DFT results

Calculations on Pt diffusing by the vacancy mechanism in TiN (titanium nitride) (space group Fm-3m) (substitutional on the N site, paired with V_N) with r2SCAN (remark: not checked against measurements; activation energies built on it missed their lab check) yield a migration barrier (in all three dimensions) of 3.50 eV and a top of the highest hop in which the guest moves (above the lowest guest-vacancy pair) of 1.82 eV.

Calculations on diffusion of the Ni vacancy along the (110) twin boundary in MnP-type NiSi with r2SCAN (remark: not checked against measurements) yield a migration barrier (along [001]) of 1.82 eV, a migration barrier (along [1-10]) of 1.82 eV, a migration barrier in the easiest direction minus the bulk's of -0.30 eV and a migration barrier in the easiest direction minus the bulk's, plus the segregation energy of -0.74 eV.

Calculations on diffusion of interstitial Ge in Ti2N (dititanium nitride) (space group P4_2/mnm) with optB86b-vdW on r2SCAN geometries (remark: not checked against measurements; a lower, disordered structure isn't counted) yield a migration barrier (along [001]) of 0.21 eV, a migration barrier (in all three dimensions) of 2.88 eV, a solution energy at the highest saddle (against bulk Ge) of 3.50 eV, an energy of the true interstitial above the lowest form, where it takes a host atom's site of 0.00 eV and a migration barrier as a true interstitial, never resting on a host atom's site of 0.21 eV.

Calculations on Na migration by the interstitial mechanism in monoclinic HfO2 (space group P21/c) (path: the lowest for long-range travel within one plane, charge +1) with HSE06 (remark: not checked against measurements) yield a migration barrier of 2.72 eV.

Calculations on Al diffusing by the vacancy mechanism in NbC (niobium carbide) (space group Fm-3m) (substitutional on the Nb site, paired with V_Nb) with r2SCAN (remark: not checked against measurements; activation energies built on it missed their lab check) yield a migration barrier (in all three dimensions) of 4.55 eV and a top of the highest hop in which the guest moves (above the lowest guest-vacancy pair) of 2.00 eV.

With RPBE on r2SCAN geometries, we obtain for diffusion of interstitial Ru in V2N (divanadium nitride) (space group P-31m) (remark: not checked against measurements) a migration barrier (within the (001) plane) of 2.00 eV, a migration barrier (in all three dimensions) of 2.59 eV and a solution energy at the highest saddle (against bulk Ru) of 6.59 eV.

With HSE06, we obtain for diffusion of the pair of substitutional Ge and a vacancy on Si sites along the Σ5 (310)[001] symmetric tilt grain boundary in diamond-cubic Si (charge 0) (remark: not checked against measurements) a migration barrier (along [1-30]) of 2.58 eV.

With RPBE, we obtain for the W vacancy on Si/W-terminated W5Si3-type W5Si3(101) (ideal cut) (remark: the same calculation in r2SCAN missed its lab check on pure metals' adatoms; a lower path may exist; uses lower magnetic states in which it wasn't relaxed; another, rearranged cut of this plane is lower; this ideal face wouldn't be stable in equilibrium; the path runs obliquely to this direction) a migration barrier (along [-1-11]) of 3.13 eV, an activation energy of diffusion, formation plus migration (along [-1-11], stoichiometric crystal at 300 °C) of 3.62 eV, a migration barrier (across [-1-11]) of 3.13 eV and an activation energy of diffusion, formation plus migration (across [-1-11], stoichiometric crystal at 300 °C) of 3.62 eV.

With r2SCAN, we obtain for the Si vacancy on the Si-terminated (111) surface of CsCl-type RuSi (ideal surface with the energetically preferred termination) (remark: this method missed its lab check on pure metals' adatoms; this ideal face wouldn't be stable in equilibrium) a migration barrier of 0.53 eV and an activation energy of diffusion, formation plus migration (stoichiometric crystal at 300 °C) of 2.27 eV.

With PBEsol, we obtain for Zr migration by the vacancy mechanism in zinc-blende GaAs (space group F-43m) (path: the lowest for long-range travel, on Ga's site, paired with a vacancy of Ga, charge -2) a migration barrier of 1.85 eV.

Calculations on diffusion of the Si vacancy along the Σ5 (310)[001] symmetric tilt grain boundary in fluorite CoSi2 with r2SCAN (remark: not checked against measurements) yield a migration barrier (along [001]) of 1.83 eV, a migration barrier (along [1-30]) of 2.36 eV, a migration barrier in the easiest direction minus the bulk's of -0.08 eV and a migration barrier in the easiest direction minus the bulk's, plus the segregation energy of -1.89 eV.

Calculations on the Ti adatom on the Si/Ti-terminated (110) surface of FeB-type TiSi (without surface reconstruction) with PBEsol (remark: the same calculation in r2SCAN missed its lab check on pure metals' adatoms; a lower path may exist; uses lower magnetic states in which it wasn't relaxed; another, rearranged cut of this plane is lower; this ideal face wouldn't be stable in equilibrium) yield a migration barrier (across [001]) of 2.53 eV and an activation energy of diffusion, formation plus migration (across [001], stoichiometric crystal at 300 °C) of 3.44 eV.

Calculations on diffusion of interstitial Pt in wurtzite aluminum nitride (path: the lowest for long-range travel within one plane, charge 0) with HSE06 (remark: not checked against measurements) yield a migration barrier of 1.32 eV, a migration volume (positive if pressure raises the barrier) of 2.8 Å³, a slope of the migration barrier with tensile biaxial strain in the (001) plane of 3 meV/%, a slope of the migration barrier with tensile strain under uniaxial stress along [100] (minimum over orientations) of -4 meV/% and a slope of the migration barrier with tensile strain under uniaxial stress along [100] (maximum over orientations) of 4 meV/%.

With PBEsol, we obtain for the Si vacancy on the Si-terminated (011) surface of MnP-type IrSi (ideal surface with the energetically preferred termination) (remark: the same calculation in r2SCAN missed its lab check on pure metals' adatoms; the perfect crystal would probably distort at 0 K; the crystal distorts easily, so it may depend on the cell) a migration barrier (across [100]) of 1.57 eV.

Calculations on diffusion of the Al vacancy in bulk NiAl with rev-vdW-DF2 (remark: the same calculation in r2SCAN missed its lab check) yield a migration barrier of 1.67 eV.

Calculations on diffusion of the Al vacancy along the (01-12) twin boundary in corundum Al2O3 (charge state q = -3) with HSE06 (remark: not checked against measurements; no finite-size charge correction) yield a migration barrier (along [2-1-10]) of 0.86 eV, a migration barrier (along [01-1-1]) of 0.99 eV and a migration barrier in the easiest direction minus the bulk's of -1.34 eV.